## intermetallic Y3HfZn4 (space group P4/mmm, No. 123)
DFT-r2SCAN results
bulk elastic modulus: 76 GPa

## magnesium tin germanide (Mg6Sn2Ge) (space group P-3m1, No. 164)
DFT-r2SCAN results
bulk elastic modulus: 49 GPa

## NH4F·NH3 (space group Pca21, No. 29)
r²SCAN+rVV10 results
bulk elastic modulus: 24 GPa

## intermetallic Ag5Al7 (space group Amm2, No. 38)
DFT-r2SCAN results
bulk elastic modulus: 99 GPa